Calculated properties

formula	case	functional	remark	result
β-Ga2O3, clean (010) surface	ordered monolayer of the carboxylic acid C11H5F17O2 (R-COOH → RCOO* + H*, R = 1H,1H,2H,2H-perfluorodecyl, H* on a surface anion), 1.46 molecules per nm², 1 per cell	rev-vdW-DF2	this kind of calculation missed its lab check; such changes were mostly too negative	surface-dipole contribution to the work function change on coating (vacuum-level step, no band bending) -0.68 eV
Hf in place of one Co atom in the top plane of the Co/Si-terminated CoSi2(110) surface	Hf relaxes off the site	r²SCAN+rVV10 on rescaled rev-vdW-DF2 geometries	the same calculation in rev-vdW-DF2 missed its lab check on pure metals	reaction energy for substituting Hf for Co, consuming solid Hf and forming ferromagnetic solid Co 0.22 eV; energy change on moving the impurity to this site from an equivalent site 3.8 Å below the surface -2.03 eV
reaction SiH3Cl* → SiH3* + Cl* on Si-terminated tetragonal MoSi2(112) precovered with 3.6 (Cp) per nm²	1.65 nm² cell	optB88-vdW//rev-vdW-DF2	the same calculation in rev-vdW-DF2 missed its lab check on clean surfaces' barriers; the barrier may be too high, as the path starts above the reactants' lowest state; the layer rearranges into a higher form than its reference, and a lower one may exist; the search may have missed a lower arrangement of the layer	forward activation barrier from the adsorbed reactant 1.30 eV; transition-state energy relative to the gas-phase reactant 0.90 eV
hydroxylated (0001) surface of α-Al2O3 with a bridging OH density of 15.3 nm⁻²	N atom (in a molecule with no bond to the surface; bonded to 2 C and Si; accepting an H bond from O) of intact adsorbed SiMe3(NMe2), coverage 0.73 per nm²	HSE06 ΔSCF on r²SCAN+rVV10 geometries	its lab check passed, but had no case like this	E_B(N 1s) (adsorbate-free surface E_vac = 0, calibrated to one experimental line) 403.26 eV
amorphous mixed oxide of indium, gallium and zinc in the atomic proportions 1:2:1	O vacancy with one H 2.0 Å away (charge 0; as H on metal; the missing O was bonded to 2 Ga and 1 Zn; the metals nearest to the vacant site are Ga at 1.6 Å, Zn at 2.1 Å, Ga at 2.3 Å, Ga at 3.1 Å and Zn at 3.1 Å)	r²SCAN	not checked against measurements; a learned potential made the glass; this form is never the stable one in HSE06	standard deviation σ of the entire In, Ga and H hyperfine pattern in ESR 58.0 mT; standard deviation of the full EPR spectrum due to In, Ga and H hyperfine splittings excluding the largest-contributing nucleus 4.6 mT; PR_spin (fraction of cell, ≈170 atoms) 0.041
O diffusion along the metastable form of the coincidence interface of Mo(110) with two sheets of graphene	matched at 16:22 surface cells, rotated by 6.2°, graphene strained by -0.1% and -2.6%	RPBE+D4	the same calculation in r2SCAN missed its lab check; an idealized interface; some host atoms leave their sites in the lowest form; its electronic state is unsure; its dispersion energy is unsure; the clean interface may be only metastable	interstitial oxygen energy relative to the most stable oxygen state there 0.00 eV
amorphous oxide of In and Ga in the atomic ratio 1:5	O atom (neighbours Ga at 1.83 Å (which has 5 O), Ga at 1.83 Å (5 O), Ga at 2.04 Å (5 O)), defect-free, quenched sample 3, 1 eV broadening, energy scale calibrated to ZnO's measured peak	r²SCAN with half a core hole	not checked against measurements; a learned potential made the glass	O K-edge absorption cross section at the 1st of 3 peaks 1.30 Mb; peak absorption cross section at the oxygen K edge (2nd peak out of 3) 0.93 Mb; O K-edge XANES peak cross-section (peak 3 of 3) 0.60 Mb
Cr adatom on bare TiC(100)	-	RPBE	the same calculation in r2SCAN+rVV10 missed its lab check on barriers	E_a for hopping along the fast-diffusion direction 0.157 eV